DFT results

With r2SCAN+rVV10, we obtain for the (110) surface of BaSrSnSe4 (space group Ama2) (ending in Se over Se and Se, from the bulk band edges) an electron affinity of 3.9 eV. Calculations on a dilute Al solute in Ti3Rh2In3 (space group P-62m) with r2SCAN (remark: it replaces In; with a chemical potential of -0.27 eV for the replaced atom) yield a solution energy referenced to the solute's elemental chemical potential of -0.54 eV. With r2SCAN with HSE06 band edges, we obtain for a nitrogen-on-oxygen substitution in Zn4O(AsO4)2 (space group P2_1/c, no. 14) (Wyckoff position 4e at (0.28, 0.18, 0.15)) a (0/+) defect level above the top of the valence band of 0.99 eV, a (0/+) defect level below the bottom of the conduction band of 2.81 eV, a (-/0) defect level above the top of the valence band of 1.47 eV and a (-/0) defect level below the bottom of the conduction band of 2.33 eV. Calculations on SmRh2B2C (space group I4/mmm, no. 139) with r2SCAN yield an average volume per atom of 12 A^3/atom. Calculations on the Al4B6O15(10-10) surface (space group R3, no. 146) (2 O termination above B3O3 (out of B4O4), Al, B, O, 2 O (out of BO2) and O, from the bulk band edges) with HSE06 yield an electron affinity of 1.0 eV. Calculations on the CsCoCl3·2H2O(100) surface (space group Pcca, no. 54) (CsCl termination above H, from the bulk band edges) with r2SCAN+U yield an ionization potential of 6.1 eV. With r2SCAN, we obtain for a neutral vacancy on the gallium sublattice in Ga4Al5 (space group Cmmm, no. 65) (Ga-rich chemical potentials) an unrelaxed formation energy E_f of 0.52 eV. With DD-RSH-CAM, we obtain for a vacancy on the bismuth sublattice in BiRuSe (space group P2_1/c, no. 14) (remark: further charges may be stable) a (-/0) defect level above the top of the valence band of 0.28 eV and a (-/0) defect level below the bottom of the conduction band of 0.55 eV. Calculations on the Gd2CoGe2(20-1) surface (space group C2/m, no. 12) (Gd termination above GdGe) with r2SCAN yield a workfunction of 2.7 eV. Calculations on the (110) surface of Tl (space group Im-3m) (ending in Tl over Tl) with r2SCAN yield a workfunction of 3.7 eV. As measured, Tl (β, Im-3m) has a work function of 3.78 eV (polycrystal, 533 K, photoemission). With r2SCAN+rVV10, we obtain for AgBi3 (space group Imm2, no. 44) a calculated monolayer band gap of 0.00 eV. Calculations on a vacancy on the phosphorus sublattice in MgHgSi2P4 (space group I-4, no. 82) with DD-RSH-CAM (remark: further charges may be stable) yield a (+/3+) defect level above the top of the valence band of 0.41 eV, a (+/3+) defect level below the bottom of the conduction band of 1.82 eV, a (0/+) defect level above the top of the valence band of 0.92 eV, a (0/+) defect level below the bottom of the conduction band of 1.31 eV, a (-/0) defect level above the top of the valence band of 1.08 eV and a (-/0) defect level below the bottom of the conduction band of 1.15 eV. With r2SCAN with HSE06 band edges, we obtain for a vacancy on the selenium sublattice in calcium selenogallate (CaGa2Se4) (space group Fddd, no. 70) (Wyck. 32h, x/a = 0.0, y/b = 0.25, z/c = 0.66) (remark: further charges may be stable) an emission FWHM at 300 K for hole capture in charge state -1 of 0.39 eV. Calculations on a bromine-on-sulfur substitution in FePS (space group P2_1/c, no. 14) with r2SCAN with HSE06 band edges yield an emission FWHM at 300 K for hole capture in charge state 0 of 0.24 eV. Calculations on hydrogen at an interstitial site in anhydrite (anhydrous calcium sulfate) (space group Cmcm, no. 63) with HSE06 yield a (-/+) defect level above the top of the valence band of 4.45 eV and a (-/+) defect level below the bottom of the conduction band of 3.64 eV. With r2SCAN, we obtain for La on Al's site next to a vacancy of Al in alpha-Al2O3 (space group R-3c) (remark: La_Al–v_Al(-3) may not be converged; La_Al–v_Al can rearrange into a lower defect) a (3-/-) defect level above the top of the valence band of 1.62 eV. Calculations on the CrTaF6(101) surface (space group I4/mmm, no. 139) (Cr termination above 2 F, from the bulk band edges) with r2SCAN yield an electron affinity of 3.6 eV. With r2SCAN+rVV10, we obtain for the (010) surface of Mg3Te2Se (space group Cc) (ending in Mg over Te, from the bulk band edges) an ionization potential of 6.2 eV. Calculations on zinc-blende gallium monophosphide (space group F-43m, no. 216) with r2SCAN yield a convex hull distance ΔE_hull of 0.0 meV/atom, an atomization energy per atom of 3.64 eV atom⁻¹ and a crystallographic density Dx of 4.13 g/cm3. Measurements on it find a cohesive energy of 3.51 eV per atom (zincblende) and a density of 4130 kg/m³ (cubic -43m). Calculations on the EuMgPb(001) surface (space group Pnma, no. 62) (Eu termination above Pb) with r2SCAN yield a surface energy of 0.7 J/m². Calculations on a configurationally random alloy of Al3InC3 (space group R-3m, no. 166) with r2SCAN yield a mean nearest-neighbour Al–C distance of 2.09 Å and a mean nearest-neighbour In–C distance of 2.27 Å. Calculations on a nickel-on-lithium substitution in K2LiGaF6 (space group Fm-3m, no. 225) with r2SCAN with HSE06 band edges (remark: further charges may be stable) yield a zero-phonon line for hole capture in charge state 0 of 6.88 eV, a structural relaxation energy after a defect of charge 0 captures a hole of 1.62 eV, an avg. phonon energy (h⁺ capture at q = 0) of 57 meV, a lower limit of the Huang-Rhys parameter for hole capture at q = 0 of 28.1, a classical energy barrier for hole capture by multiphonon emission at charge 0 of 4.29 eV and a PL peak position for radiative hole capture by the 0 charge state of 5.26 eV. With r2SCAN, we obtain for the LaCuTeS(011) surface (space group P2_1/c, no. 14) (Te termination above La, from the bulk band edges) an ionization potential of 4.0 eV. With r2SCAN with HSE06 band edges, we obtain for an oxygen-on-arsenic substitution in platinum diarsenide (PtAs2) (space group Pa-3, no. 205) (remark: further charges may be stable) a (0/+) defect level above the top of the valence band of 0.61 eV and a (0/+) defect level below the bottom of the conduction band of 0.00 eV.